Simulation summary

compound & space group & case & theory & result \\
\hline
tetragonal MoBa$_2$O$_5$ & I4cm & (111) face & r2SCAN & surface energy per unit area 0.57 J/m^2 \\
tetragonal Pd$_2$LaB$_2$C & I4/mmm & - & r2SCAN & net magnetization 0.00 μB per atom \\
ZnO3H4 & P1 & - & a learned potential, harmonic, on a structure that the potential relaxed and DFT didn't & ZPE (MLIP) 193.8 meV per atom \\
tetragonal FeSbO$_4$ & I4$_1$md & (100) face & r²SCAN+U & ionization potential (IP) 7.47 eV \\